DFT results

Crystal	Space group	Case	Functional	Result
ZnCa$_2$BaSi$_2$O$_8$	P-3m1, No. 164	-	rigid-ion Morse (force field)	stiffness matrix element C44 43.85 GPa; Poisson's ratio (Hill) 0.287; isotropic aggregate V$_P$ 6.298 km/s; shear sound speed (polycrystalline) 3.444 km/s; Debye temperature (elastic) 492.0 K
MnAl3	P42/mnm	+1.6% biaxial strain in the (001) plane	BLYP	density of states within about 0.4 eV of the Fermi energy 0.356 states/eV per atom; spin polarisation near the Fermi level 1.16 %; maximum local spin moment 0.947 Bohr magnetons
Al$_3$CuAgNi$_3$	Pmm2, No. 25	-	DFT-r2SCAN	unit-cell edge length a 2.739 angstrom; lattice parameter b 7.152 angstrom; c-axis lattice parameter 5.215 angstrom; density 6.964 g cm⁻³; mean nearest-neighbour distance 2.451 angstrom
SrCdCu2As2	P-3m1	-	WC	density of states within about 0.2 eV of the Fermi energy 0.155 states/eV per atom
Hg$_3$S$_2$Te	P6$_3$mc, No. 186	-	DFT-r2SCAN	volume per atom 29.2 Å^3/atom
ZnMg$_3$Se$_2$Te$_2$	R3m, No. 160	-	DFT-PBEsol	m$_e$* 0.14 m_0
Ga$_2$Rh$_4$CrAl	P4/mmm, No. 123	-	MS-PBEl	density of states within about 0.4 eV of the Fermi energy 0.481 states/eV per atom; maximum local spin moment 2.968 Bohr magnetons
Hg6STe5	P3m1	-	DFT-PBEsol	E$_{form}$ -0.12 eV per atom